Computed values

Task: estimate the HISS result for an N dangling bond (backed by three Ga) with added F near the interface of Si3N4 on the polar faces of GaN (1.1 Å into the GaN from interface 2, the N face, (000-1), of GaN against Si3N4) (remark: one site in one model; a lower structure may be missing; the passivant doesn't stay bonded at the defect; the defect moves or rebonds away from this site; a nearby site is lower; a lower state of another sort isn't counted; its depth differs with its charge; the same calculation in HSE06 missed its lab check).
Answer: (0/-1) charge transition level above the VBM of GaN 1.14 eV

Q: What does LAK on r2SCAN+rVV10 geometries give for Te-site-doped 2H-MoTe₂ (P63/mmc) with an atomic ratio Br/(Te + Br) of 2.08% (5.4×10²⁰ cm⁻³) (bulk van der Waals crystal, ordered neutral dopants, lattice fixed at undoped-host r2SCAN+rVV10 values, m (Cs) site, without spin-orbit coupling) (remark: not checked against measurements; another form is close in energy, and other methods may prefer it)?
A: The VBM shift upon doping, with host-core alignment is -0.027 eV, the remaining spectral weight at the top of the valence band is 97 %, the fraction of the valence band edge state on bromine is 0.1 %, the VBM spin splitting (minority − majority) is 0.021 eV, the change in CBM energy due to doping, with the host atom cores as reference is -0.017 eV and the fraction of spectral weight preserved at the conduction band edge is 94 %.